Computed values

Task: estimate the PBE result for Ba<sub>2</sub>MgB<sub>6</sub>O<sub>12</sub> (R-3) (at 3 GPa).
Answer: electron effective mass 0.53 m_e

Q: What does r2SCAN give for pyrochlore Y2Ge2O7 (Fd-3m)?
A: The electron effective mass is 0.34 m_e.